| Formula | Space group | Method | CBM effective mass [m_e] |
|---|---|---|---|
| Ag2CdO4 | I41/a | DFT (PBEsol) | 2.78 |